First-principles data

[r2SCAN+rVV10] rhombohedral GaNiTe [R-3m]: perceptual lightness L* = 71, CIE a* = 4, b* value = -2, CIELAB chroma = 5
[r²SCAN] trigonal GaMoTaC [P-3m1]: perceptual lightness L* = 73, CIE a* = 5, b* value = -2, CIELAB chroma = 6
[r²SCAN] Y5Ir2Sb [I4/mcm]: perceptual lightness L* = 74, CIE a* = 0.00, b* value = 3, CIELAB chroma = 3
[r²SCAN] hexagonal PdGdP [P6_3/mmc]: perceptual lightness L* = 73, CIE a* = 3, b* value = 8, CIELAB chroma = 8